1. intermetallic Ca$_{2}$Pd$_{3}$Au in R$\bar{3}$m, neutral Ca-on-Au antisite defect (CaAu), 24-atom supercell, referenced to the pure elements: GGA-PBEsol formation energy E$_{f}$ 1.33 eV
2. intermetallic AgCu$_{2}$ (110) surface in I4/mmm, thickness t = 7.7 Å: HSE06 hybrid DFT (remark: doubtful: it includes the strain energy of another functional's geometry) γ$_{surf}$ 1.09 J/m^2